Calculated properties

DFT (r2SCAN) run on wurtsalt ZrZnN₂ finished: crystallographic density D_x = 6.23 g/cm³, decomposition energy ΔE_d (compound minus competing phases) = -57 meV/atom, energy of cohesion = 5.30 eV/atom
r2SCAN+rVV10 run on InCu₃O₆ [Cmmm, no. 65] finished: crystallographic density D_x = 6.49 g/cm³, decomposition energy ΔE_d (compound minus competing phases) = 33 meV/atom, energy of cohesion = 4.16 eV/atom
r2SCAN+rVV10 run on HgSbAs [R3m, no. 160] finished: crystallographic density D_x = 7.66 g/cm³, decomposition energy ΔE_d (compound minus competing phases) = 75 meV/atom, energy of cohesion = 2.13 eV/atom, DOS(E_F) = 0.18 per eV per atom
r2SCAN+rVV10 run on Mg₃Sb₂ [Ia-3, no. 206] finished: crystallographic density D_x = 3.60 g/cm³, decomposition energy ΔE_d (compound minus competing phases) = -99 meV/atom, energy of cohesion = 2.70 eV/atom [expt.: Mg3Sb2 (hexagonal, P-3m1): density 3.99 g/cm³ (298 K)]
DFT (r2SCAN) run on Al₆Ca₄O₁₂Te [I-43m, no. 217] finished: crystallographic density D_x = 2.77 g/cm³, decomposition energy ΔE_d (compound minus competing phases) = -5 meV/atom, energy of cohesion = 6.09 eV/atom
DFT (LDA) run on Ni₁₂CoGe₃ [P4/mmm, no. 123] finished: crystallographic density D_x = 9.71 g/cm³, decomposition energy ΔE_d (compound minus competing phases) = 27 meV/atom, DOS(E_F) = 0.80 per eV per atom
DFT (r2SCAN) run on Cu₂₀Sr₃Sb₁₁ [F-43m, no. 216] finished: crystallographic density D_x = 7.60 g/cm³, decomposition energy ΔE_d (compound minus competing phases) = 63 meV/atom, energy of cohesion = 3.43 eV/atom, DOS(E_F) = 0.37 per eV per atom
r2SCAN+rVV10 run on HfAsTe [Immm] finished: crystallographic density D_x = 9.50 g/cm³, decomposition energy ΔE_d (compound minus competing phases) = 1 meV/atom, energy of cohesion = 5.01 eV/atom, DOS(E_F) = 0.11 per eV per atom